DFT-PBEsol gives trigonal Al₂In (space group P-3m1) a density of 4.774 g/cm³, a mean distance to the nearest neighbour of 2.882 Å, a lattice constant a of 3.034 Å, a lattice constant c of 14.73 Å and a mean distance from the In site to its 12 nearest neighbours of 3.163 Å.
DFT-PBEsol gives tetragonal Al₂CuRh (space group P4mm) a calculated band gap of 0.00 eV.
MACE-MPA-0 (machine-learned potential) predicts that rhombohedral Sn₂Si₃C₅ (space group R3m) (biaxial ε_∥ = +2%, (10-10) plane) has an energy relative to the unstrained cell of 11.04 meV/atom and a mean in-plane stress, positive in tension of 6.701 GPa.
SevenNet-l3i5 (machine-learned potential) gives tetragonal In₃PAs₂ (space group I-4m2) (biaxial ε_∥ = +1.5%, (001) plane) an energy relative to the unstrained cell of 2.962 meV/atom and a mean in-plane stress, positive in tension of 1.097 GPa.
DFT-r2SCAN gives orthorhombic Al₄PAs₃ (space group Pmm2) (remark: doubtful) a hole mass (harmonic mean over directions) of 0.322 m_e.
HSE06@PBE gives rhombohedral yttrium orthoaluminate (space group R-3c) (in the unit cell of InAlO₃) a calculated smallest direct gap of 7.085 eV.
DFT-PBEsol gives orthorhombic PbGe₃O₈ (space group Cmmm) a volume of 10.5 Å³/atom.
PET-MAD-S 1.6 (machine-learned potential) gives cubic tin nitride (space group I-43d) a lowest optical phonon at the zone centre (negative if imaginary) of 79.95 cm⁻¹.
DFT-r2SCAN gives hexagonal Al₂GaInN₄ (space group P-6m2) (pressure: 4 GPa) a lattice constant a of 3.437 Å, a lattice constant c of 8.854 Å, a density of 5.399 g/cm³, a mean distance to the nearest neighbour of 1.985 Å, a shortest distance from In to its first shell of neighbours of 1.984 Å and a longest distance from In to its first shell of neighbours of 1.984 Å.
DFT-PBEsol gives tetragonal MnTiCa₂O₆ (space group P4/mmm) a formation energy of -2.80 eV/atom.
PET-MAD-S 1.6 (machine-learned potential) predicts that Ti3NiSi4 (space group Pm) (+0.75% biaxial strain in the (001) plane) has a volume of 14.1 Å³/atom.
MACE-MPA-0 (machine-learned potential) predicts that SnLa2TiO6 (space group R-3) has a bulk modulus of 98 GPa.
TPSS gives orthorhombic MgSiSb₂ (space group Pna2₁) a volume of 30.8 Å³/atom.
PW91 gives orthorhombic In₅Ni₆Pd (space group Imm2) (biaxial ε_∥ = -1%, (001) plane) a density of states within about 0.4 eV of the Fermi level of 0.578 states/eV per atom.
DFT-r2SCAN predicts that monoclinic Y₂LuLaO₆ (space group Pm) (-3% [010] uniaxial strain) (remark: doubtful) has a hole mass (harmonic mean over directions) of 1.224 m_e.
PET-OMat-S (machine-learned potential) predicts that rhombohedral AlIn₆P₅As₂ (space group R3m) has a bulk modulus of 57 GPa.